Q: What does WC give for MoAlSi (P3212)?
A: The density of electronic states g(E) within roughly 0.4 eV on either side of the Fermi level is 0.448 states/eV per atom.

Task: estimate the PBEsol result for hexagonal actinium nitride (AcN) (P6₃mc, hexagonal).
Answer: density of electronic states g(E) within roughly 0.4 eV on either side of the Fermi level 0.105 states/eV per atom

Task: estimate the PBE result for monoclinic ordered Hf₀.₆Zr₀.₄N (C2/m, monoclinic).
Answer: density of electronic states g(E) within roughly 0.4 eV on either side of the Fermi level 0.318 states/eV per atom

Task: estimate the PW91 result for a Ge substitutional on Al (Ge_Al) (next to 8 Al, 1 Nb and 3 Ti) in monoclinic TiNbAl₆ (C2/m, monoclinic) (sublattice concentration 1/18).
Answer: density of electronic states g(E) within roughly 0.4 eV on either side of the Fermi level 0.278 states/eV per atom

Task: estimate the PBEsol result for a neutral Al vacancy (V_Al) (next to 8 Al, 2 Nb and 2 Ta) in monoclinic ordered Ta₀.₅Nb₀.₅Al₃ (C2/m, monoclinic) (24-atom supercell).
Answer: density of electronic states g(E) within roughly 0.4 eV on either side of the Fermi level 0.360 states/eV per atom

Task: estimate the LDA result for a C substitutional on N (C_N) (site 1 of 4) in trigonal CrMoN₂ (P3m1, trigonal) (25% C doping) (remark: doubtful).
Answer: density of electronic states g(E) within roughly 0.4 eV on either side of the Fermi level 0.494 states/eV per atom

Task: estimate the PBEsol result for a neutral Zr vacancy (V_Zr) in tetragonal ZrNb₂CN₂ (I4/mmm, tetragonal) (30-atom supercell).
Answer: density of electronic states g(E) within roughly 0.4 eV on either side of the Fermi level 0.334 states/eV per atom

Task: estimate the SCAN result for a neutral Ti vacancy (V_Ti) (14-fold site) in hexagonal Ti₆GaBSb (P6̄, hexagonal) (27-atom supercell).
Answer: density of electronic states g(E) within roughly 0.4 eV on either side of the Fermi level 0.905 states/eV per atom

Q: What does PBEsol give for a neutral native Zr interstitial (Zrᵢ) in rhombohedral Zr₃CN (R32, rhombohedral) (30-atom supercell)?
A: The density of electronic states g(E) within roughly 0.4 eV on either side of the Fermi level is 0.540 states/eV per atom.

Task: estimate the RPBE result for a neutral Sc-on-Ta antisite in ScTaC2 (P63/mmc) (32-atom cell).
Answer: density of electronic states g(E) within roughly 0.4 eV on either side of the Fermi level 0.213 states/eV per atom

Task: estimate the PBE result for HfZr2N3 (Pmmn).
Answer: density of electronic states g(E) within roughly 0.4 eV on either side of the Fermi level 0.323 states/eV per atom

Task: estimate the LDA result for Nb₂AlC MAX phase (P6₃/mmc, hexagonal).
Answer: density of electronic states g(E) within roughly 0.4 eV on either side of the Fermi level 0.387 states/eV per atom

Task: estimate the PBE+D3(BJ) result for a neutral native S interstitial (Sᵢ) in hexagonal HfSSe (P6̄m2, hexagonal) (24-atom supercell).
Answer: density of electronic states g(E) within roughly 0.4 eV on either side of the Fermi level 0.158 states/eV per atom

Q: What does PBEsol give for tetragonal La₂H₅ (I4₁/amd, tetragonal)?
A: The density of electronic states g(E) within roughly 0.4 eV on either side of the Fermi level is 0.185 states/eV per atom.

Task: estimate the PBE result for a neutral native Al interstitial (Alᵢ) in trigonal ZrTaAlC (P3̄m1, trigonal) (32-atom supercell).
Answer: density of electronic states g(E) within roughly 0.4 eV on either side of the Fermi level 0.371 states/eV per atom

Q: What does LAK give for a Cl substitutional on C (Cl_C) in rock-salt niobium carbide (6.25% Cl doping)?
A: The density of electronic states g(E) within roughly 0.4 eV on either side of the Fermi level is 0.319 states/eV per atom.

Task: estimate the vdW-DF-cx result for cubic Sc₆MgCdC₂ (Fm3̄m, cubic) (remark: doubtful).
Answer: density of electronic states g(E) within roughly 0.4 eV on either side of the Fermi level 0.952 states/eV per atom

Task: estimate the r²SCAN result for monoclinic HfZrTa₂O₈ (Pm, monoclinic).
Answer: density of electronic states g(E) within roughly 0.4 eV on either side of the Fermi level 0.402 states/eV per atom

Q: What does optB88-vdW give for monoclinic InNbS₂Se₂ (Pm, monoclinic)?
A: The density of electronic states g(E) within roughly 0.4 eV on either side of the Fermi level is 0.313 states/eV per atom.

Task: estimate the r²SCAN result for In substituting for Ge (site 2 of 2) in CdGeAs2 (Amm2) (1 in 8).
Answer: density of electronic states g(E) within roughly 0.4 eV on either side of the Fermi level 0.266 states/eV per atom

Q: What does PBE give for tetragonal Ti₂Mo₂CN (I4̄m2, tetragonal)?
A: The density of electronic states g(E) within roughly 0.4 eV on either side of the Fermi level is 0.716 states/eV per atom.

Task: estimate the PBEsol result for hexagonal InFeO₃ (P6₃/mmc, hexagonal) (remark: doubtful).
Answer: density of electronic states g(E) within roughly 0.4 eV on either side of the Fermi level 0.592 states/eV per atom and electron spin polarization in an energy window around EF -65.34 %

Q: What does PBEsol give for Pb substituting for Ag in Li4AgInSn2 (R-3m) (1 in 4)?
A: The density of electronic states g(E) within roughly 0.4 eV on either side of the Fermi level is 0.312 states/eV per atom.

Task: estimate the PBEsol result for L12 Co₃Pd.
Answer: density of electronic states g(E) within roughly 0.4 eV on either side of the Fermi level 1.082 states/eV per atom, electron spin polarization in an energy window around EF -69.37 %, polycrystalline shear modulus in the Voigt-Reuss-Hill approximation 107.8 GPa, polycrystalline Young's modulus (Hill) 278.4 GPa, highest Γ-point phonon frequency of the simulation cell 243.1 cm-1 and largest local spin magnetic moment μ_spin 1.723 Bohr magnetons